Calculated properties

| Crystal | Space group | Theory | Remark | Result |
|---|---|---|---|---|
| PdSiS4 | P2/m | PET-OMAD-S (machine-learned potential) | doubtful: it includes the strain energy of another functional's geometry | ΔEf -0.5 eV/atom |
| WMo2SnSe8 | P3m1, #156 | vdW-DF2 | - | average volume per atom 25 Å^3/atom |